Computed values

Within LC-ωPBE-D3(BJ)/SMD//B3LYP-D4, the aqueous cleavage of the Si-N bond of Si(NHSiH3)2(NH2)-NHSiH3 (a cluster model of silicon nitride) by HF2⁻ (3 further explicit waters, etchant at 1 mol/L, associative path) (remark: this method missed its lab check) is found to have a Gibbs energy of the third intermediate relative to the separated reactants (adduct, 25 °C) of 47.2 kJ/mol and a Gibbs energy of the fourth intermediate relative to the separated reactants (adduct, 25 °C) of 15.3 kJ/mol.
Within LC-ωPBE-D3(BJ)/SMD//B3LYP-D4, the splitting of Si(OH)F2-OSi(OH)3 (model cluster for SiO2) at its Si–O bond by aqueous HF with two etchant molecules taking part (3 additional explicit water molecules, 1 M preassociated etchant, associative pathway) (remark: this method missed its lab check) is found to have a Gibbs energy of the third intermediate relative to the separated reactants (adduct, 25 °C) of 3.4 kJ/mol, a Gibbs energy of the fourth intermediate relative to the separated reactants (adduct, 25 °C) of -8.4 kJ/mol, a Gibbs energy of the fifth transition state relative to the separated reactants (Si-O breaks, 25 °C) of 13.6 kJ/mol and a Gibbs energy of the product complex relative to the separated reactants (25 °C) of -0.2 kJ/mol.
Nb-O bond breaking by H2O2(aq), without O-O scission, in Nb2O5 modeled as a NbO(OH)2-ONbO(OH)2 cluster (extra explicit waters: 3, etchant: 1 M, path: new group binds to the metal first) was studied in LC-ωPBE-D3(BJ)/SMD//B3LYP-D4 (remark: this method missed its lab check; includes the metal's uptake of water; the metal may hold too few waters; forms with a further bridge, which can be much lower, were left out), where its Gibbs energy of the third intermediate relative to the separated reactants (with the bond whole and a new group other than water on the metal, 25 °C) equals -49.0 kJ/mol.
the attack of HF2⁻, accompanied by NH4⁺, that cleaves the Si–N bond of Si(CH3)(NH2)2-NHSiH3 (a molecular model of SiCN) in water (3 additional explicit water molecules, 1 M preassociated etchant, associative pathway) was studied in r2SCAN-D4/SMD//B3LYP-D4 (remark: this method missed its lab check), where its Gibbs energy of the third intermediate relative to the separated reactants (adduct, 25 °C) equals -38.6 kJ/mol, its Gibbs energy of the fourth transition state relative to the separated reactants (H transfer, 25 °C) equals -24.1 kJ/mol, its Gibbs energy of the fourth intermediate relative to the separated reactants (adduct, 25 °C) equals -20.2 kJ/mol, its Gibbs energy of the fifth transition state relative to the separated reactants (H transfer, 25 °C) equals -9.5 kJ/mol, its Gibbs energy of the fifth intermediate relative to the separated reactants (adduct, 25 °C) equals -7.9 kJ/mol and its Gibbs energy of the sixth transition state relative to the separated reactants (Si-N breaks, 25 °C) equals -5.5 kJ/mol.